Calculated properties

hybrid DFT (HSE06) run on LaAg₂GeSi (space group I4mm), under biaxial strain of -1.2% in the (001) plane finished: lowest optical phonon at the zone centre (negative if imaginary) = 95.05 cm⁻¹
hybrid DFT (HSE06) run on Mg₂Cd₂Hg₂TeS₅ (space group C2), +3% [010] uniaxial strain, lateral dimensions fixed finished: lowest optical phonon at the zone centre (negative if imaginary) = 23.92 cm⁻¹
MACE-MPA-0 (machine-learned potential) run on Hf₃Si₂ (space group P4/mbm) finished: lowest optical phonon at the zone centre (negative if imaginary) = 79.25 cm⁻¹
r²SCAN+D3(BJ) run on NbReMo2Se8 (space group Pmm2) finished: lowest optical phonon at the zone centre (negative if imaginary) = 27.01 cm⁻¹
Stillinger-Weber (force field) run on Hg4S3Te (space group Cm) finished: lowest optical phonon at the zone centre (negative if imaginary) = 46.13 cm⁻¹
r²SCAN+D3(BJ) run on InGaTe₃ (space group P2₁/m) finished: lowest optical phonon at the zone centre (negative if imaginary) = 18.53 cm⁻¹
DFT-PBEsol run on HfZrTa₂Ge₂ (space group I4mm), +1% [110] uniaxial strain, lateral dimensions fixed finished: lowest optical phonon at the zone centre (negative if imaginary) = 96.98 cm⁻¹
DFT-PBEsol run on MgCd₂HgS₄ (space group Pm), under uniaxial strain of -1.2% in the [001] direction finished: lowest optical phonon at the zone centre (negative if imaginary) = 29.92 cm⁻¹
DFT (r2SCAN) run on Ga₂Al₂N₃As (space group Cm) finished: lowest optical phonon at the zone centre (negative if imaginary) = 105.1 cm⁻¹
HSE03 run on Sc₆Al₂O (space group Fm3̄m) finished: lowest optical phonon at the zone centre (negative if imaginary) = 102.3 cm⁻¹
optB86b-vdW run on TaW₂N₃ (space group P4/mmm) finished: lowest optical phonon at the zone centre (negative if imaginary) = 121.3 cm⁻¹
hybrid DFT (HSE06) run on Rh₂Cu₃ (space group I4/mmm), at a pressure of 16 GPa finished: lowest optical phonon at the zone centre (negative if imaginary) = 105.5 cm⁻¹